AgBaPtSr in Pmmn
functional: GGA-PBE
E$_{form}$: -0.55 eV per atom

ScNi2B2C in I4/mmm
functional: r²SCAN
volume: 10.0 Å^3/atom

Na$_4$O$_4$Pb in P-1
functional: r²SCAN
E$_{form}$: -1.43 eV per atom

InNSr$_2$ in Cmcm, (1 3 0) surface plane
functional: r2SCAN+rVV10
surface energy per unit area: 0.71 J/m²

Nd4PO4Cl in P-3m1, No. 164
functional: r²SCAN
remark: 4f moments left out
net spin moment: 0.00 μB/atom

HfN on 2.2 nm HfO2 and 0.7 nm SiO2, oxygen plane with 2 C and 1 N
functional: r2SCAN
threshold voltage (Vt): -0.0138 V
log10 of the gate leakage J$_{leak}$: -4.23 A/cm²
Φ$_m$,eff: 4.20 eV

InPb3 in Pm-3m
functional: r2SCAN+rVV10
mass density: 10.41 g/cc
E$_{compound}$ − E$_{competing}$ phases: 8 meV/atom
cohesive energy E$_c$: 2.98 eV per atom
DOS at E$_F$: 0.49 per eV per atom

BaSn2H in P3m1, (11-20) surface
functional: r2SCAN+rVV10
surface energy per unit area: 0.39 J/m²